ZrNbCAs (No. 164), (11-20) facet, d_slab = 8.4 Å | HSE12s | DOS within ~0.2 eV of E_F: 0.217 states/eV per atom
CeRh2B2C (I4/mmm), (100) surface, 7.6 Å film | DFT-r2SCAN (remark: doubtful: the average over energy may be far from the value at the Fermi level itself, and can even change the other way) | DOS within ~0.2 eV of E_F: 1.363 states/eV per atom
Zr-Ti-Ag compound Zr3Ti2Ag (No. 123), (101) facet, d_slab = 11.9 Å | DFT (LDA) | DOS within ~0.2 eV of E_F: 1.198 states/eV per atom
W-Ag compound WAg (No. 67), (100) facet, d_slab = 7.9 Å | r2SCAN+SOC | DOS within ~0.2 eV of E_F: 0.430 states/eV per atom
AuAg4In (P3m1), (11-20) surface, 5.9 Å film | DFT-PBEsol (remark: doubtful) | DOS within ~0.2 eV of E_F: 0.342 states/eV per atom
Zr-Co-Al compound Zr2Co2Al (No. 71), (100) facet, d_slab = 4.0 Å | DFT-r2SCAN (remark: doubtful) | DOS within ~0.2 eV of E_F: 0.622 states/eV per atom
Ir-Al compound Ir4Al, (100)-oriented slab, ~9 Å thick ({310} of the parent cubic lattice), outermost Ir replaced by Pt | HSE12s | DOS within ~0.2 eV of E_F: 0.539 states/eV per atom
Y-Au-Al compound YAu6Al (No. 12) | DFT-HSE06 | DOS within ~0.2 eV of E_F: 0.236 states/eV per atom
VPd2Au (R3m) | DFT-PBEsol | DOS within ~0.2 eV of E_F: 0.906 states/eV per atom | average Fermi velocity: 4.047 10⁵ m/s | G_Hill: 53.36 GPa | Young's modulus E in the Hill approximation: 146.7 GPa | C11: 285.6 GPa | C12: 180.2 GPa
HfZr3Sb2P2 (P3m1) | DFT-HSE06 | DOS within ~0.2 eV of E_F: 0.191 states/eV per atom
Zr-Ir-Cu-Al compound ZrIrCuAl (No. 216), (110) facet, d_slab = 6.6 Å | DFT-PBEsol | DOS within ~0.2 eV of E_F: 0.636 states/eV per atom
AlB2-type ScZn2, (11-20) facet, d_slab = 10.7 Å | DFT-r2SCAN | DOS within ~0.2 eV of E_F: 0.901 states/eV per atom
Ta-Pd-Zn compound TaPd5Zn4 (No. 123) | r2SCAN+SOC | DOS within ~0.2 eV of E_F: 0.320 states/eV per atom
Zr-Ti-Pd compound ZrTiPd2 (No. 123), (110) facet, d_slab = 6.5 Å | HSEsol | DOS within ~0.2 eV of E_F: 0.601 states/eV per atom
TiCoNi2Al2, (010) film, about 12 Å thick (on the ordered crystal's own axes), with Cu for the outermost Al | DFT-HSE06 | DOS within ~0.2 eV of E_F: 0.412 states/eV per atom
Ti-Rh-Pt compound Ti5Rh4Pt (No. 123), (101) facet, d_slab = 8.6 Å | DFT-PBEsol | DOS within ~0.2 eV of E_F: 1.081 states/eV per atom